First-principles data

PBEsol gives CdSiBr6 [R-3] a lowest Γ-point phonon frequency excluding acoustic modes (imaginary reported as negative) of 47.54 1/cm.
PBEsol predicts that scandium indium aluminum nitride (ScInAl2N4) [P-4m2] has a lowest Γ-point phonon frequency excluding acoustic modes (imaginary reported as negative) of 116.1 1/cm, an average high-frequency dielectric constant of 5.979, a κl,avg (300 K) of 59.23 W/(m·K), a lattice thermal conductivity perpendicular to the c axis at 300 K of 76.74 W/(m·K), a κL,c(300 K) of 24.20 W/(m·K) and a κl,avg (300 K, no isotope scattering) of 59.44 W/(m·K).
WC gives magnesium zinc selenide (MgZnSe2) [P3m1] a lowest Γ-point phonon frequency excluding acoustic modes (imaginary reported as negative) of 50.08 1/cm.
PBEsol gives gallium orthoniobate (GaNbO4) [F-43m] a lowest Γ-point phonon frequency excluding acoustic modes (imaginary reported as negative) of 24.57 1/cm, an average high-frequency dielectric constant of 2.443, a long-wavelength refractive index n∞ averaged over polarisation directions of 1.563 and an optical birefringence (extraordinary minus ordinary) of 0.000.